formula, space group, functional, net magnetic moment μ [Bohr magnetons per atom]
Gd4 Na1 S5, #71, r2SCAN, 0.00